crystal & symmetry & case & method & remark & result \\
\hline
tetragonal SrNiGe₃ & #107 & neutral missing germanium atom (6-fold site), 25-atom supercell, referenced to the pure elements & MACE-MPA-0 (machine-learned potential) & - & E_f 1.10 eV \\
tetragonal La₃Zn₂Al & #123 & - & DFT-HSE06 & - & computed bandgap energy 0.00 eV \\
Pt2Ag3 & P2/m & neutral C interstitial, 40-atom cell & DFT-PBEsol & - & electronic density of states near the Fermi level (within about 0.4 eV) 0.432 states/eV per atom \\
monoclinic InRhF₆ & #12 & 2D form, 2L & r2SCAN+D3(BJ) & - & CBM depth below vacuum 5.52 eV \\
Na3Ba3AsSb2 & P-62m & (10-10) surface, 21.6 Å film & revTPSS & doubtful: it includes the strain energy of another functional's geometry & γ_surf 0.60 J m⁻² \\
tetragonal RhNi & #141 & - & DFT-PBEsol & - & electronic density of states near the Fermi level (within about 0.2 eV) 1.600 states/eV per atom; Fermi velocity averaged over the Fermi surface 2.599 10⁵ m/s \\
triclinic ZnCd₃Hg₂S₄Se₂ & #1 & - & PET-OMat-S (machine-learned potential) & - & formation energy per atom -0.49 eV/atom \\
GaB5P6 & P1 & Si substituting for B (site 3 of 5), 1 in 10 & DFT-PBEsol & doubtful: it relaxed to a cell whose proportions differ from the given one's by over 8% & energy of substitution 1.43 eV \\
cubic Ca₂PdO₄ & #227 & - & DFT-PBEsol & - & formation energy per atom -1.54 eV/atom \\
triclinic Nb₂VGa₃F₁₈ & #2 & - & DFT-PBEsol & doubtful: the cell and its end members may not have kept one structure & mixing enthalpy with respect to R3̄ NbGaF₆ and R3̄ VGaF₆ 82.48 meV/atom \\
TaMoReS6 & Cm & sheet, 1 layer & BEEF-vdW & - & CBM depth below vacuum 4.80 eV \\
monoclinic Hf₂RuSi₂ & #12 & neutral missing hafnium atom (16-fold site), 30-atom supercell, referenced to the pure elements & DFT-r2SCAN & - & E_f 3.86 eV \\
tetragonal ScAlAs₂S₈ & #81 & - & DFT-HSE06 & - & volume per atom 26.3 Å³ per atom \\
tetragonal YPdAl₅ & #123 & - & DFT-r2SCAN & - & electronic density of states near the Fermi level (within about 0.4 eV) 0.282 states/eV per atom \\
cubic MgYScAl & #216 & - & DFT-PBEsol & - & electronic density of states near the Fermi level (within about 0.4 eV) 0.655 states/eV per atom \\
orthorhombic Sr₃SiO & #74 & - & MACE-MPA-0 (machine-learned potential) & - & bulk modulus K 50 GPa \\
orthorhombic Ag₂Cu₇Al₃ & #44 & neutral missing copper atom (site 2 of 4), 36-atom supercell, referenced to the pure elements & DFT (LDA) & doubtful: it includes the strain energy of another functional's geometry & E_f 1.07 eV \\
V₂AlC MAX phase & #194 & tungsten-for-vanadium substitution, 1 of 16 replaced & DFT-r2SCAN & - & energy of substitution 0.90 eV \\
tetragonal MnPtCu₂ & #139 & (100) facet, d_slab = 3.7 Å & DFT-HSE06 & - & net magnetic moment μ 1.28 μB per atom \\
In4S3Se3 & C2 & - & PET-MAD-S 1.6 (machine-learned potential) & - & Hill shear modulus 20.02 GPa; VRH-averaged elastic modulus E 54.93 GPa; polycrystalline Poisson's ratio ν (Hill average) 0.372; vL (polycrystal) 4.228 km/s; aggregate shear-wave velocity VS 1.911 km/s; θD from the mean sound velocity 222.4 K \\
Rb2P2MnS6 & P21/c & (010) surface, 18.3 Å film & DFT-HSE06 & - & largest single-site spin moment (m_max) 4.595 μ_B \\
monoclinic Sc₄AsTe₄ & #12 & - & DFT-r2SCAN & - & electronic density of states near the Fermi level (within about 0.2 eV) 0.334 states/eV per atom \\
monoclinic NbWS₃Se & #11 & 2D form, 2L & r2SCAN+rVV10+SOC & - & electronic density of states near the Fermi level (within about 0.2 eV) 0.405 states/eV per atom \\
tetragonal BaAg₂Ge₂ & #139 & - & r2SCAN+SOC & - & formation energy per atom -0.36 eV/atom \\
hexagonal UAu₂ & #191 & (101̄0) facet, d_slab = 4.1 Å & DFT-PBEsol & not the ground state & electronic density of states near the Fermi level (within about 0.2 eV) 2.204 states/eV per atom; spin polarization ratio near the Fermi energy 81.10 %; largest single-site spin moment (m_max) 2.755 μ_B \\
Ba2Mn3As2O2 & I4/mmm & (100) surface, 5.9 Å film & DFT-r2SCAN & not the ground state & γ_surf 1.06 J m⁻² \\
orthorhombic In₂NAs & #26 & (110) facet, d_slab = 10.1 Å & CHGNet 0.3.0 (machine-learned potential) & - & γ_surf 0.19 J m⁻² \\
orthorhombic Ag₂GeS₂Se & #36 & - & DFT-r2SCAN & - & volume per atom 23.5 Å³ per atom \\
orthorhombic Zn₂ZrGe₂ & #63 & - & DFT-HSE06 & doubtful: it includes the strain energy of another functional's geometry & formation energy per atom -0.37 eV/atom \\
tetragonal Ga₈As₅Sb₃ & #81 & neutral gallium on the antimony site (site 1 of 2), 32-atom supercell & DFT-r2SCAN & - & computed widest gap in the density of states around EF 0.344 eV; computed E_LUMO − E_HOMO 0.000 eV \\
tetragonal ZrNi₄P₂ & #136 & neutral missing nickel atom, 28-atom supercell, referenced to the pure elements & BEEF-vdW & doubtful: it includes the strain energy of another functional's geometry & E_f 1.00 eV \\
tetragonal CaNb₂Ir₂ & #139 & tantalum-for-niobium substitution, 1 of 10 replaced & DFT-r2SCAN & - & a 4.455 Å; cell length c 10.38 Å; average distance from the dopant site to its 4 nearest neighbors 2.575 Å; per-atom volume change ΔV/V0 -0.012 % \\